Calculated properties

With LAK on r2SCAN geometries, we obtain for a Ga atom (bonded to 4 O at 1.79 to 1.92 Å) in amorphous InGaZnO4 of low density (5.53 g/cm³) (defect-free, quenched sample 6) (remark: such values missed their lab check; a learned potential made the glass) a ⁷¹Ga quadrupole coupling constant (C_Q) of -23.5 MHz.